Computed values

- Ag2In3Sn2 (space group #12), (100) surface plane, 8.3-Å-thick slab: r2SCAN+SOC (remark: doubtful: it includes the strain energy of another functional's geometry) E_surf 0.40 J m-2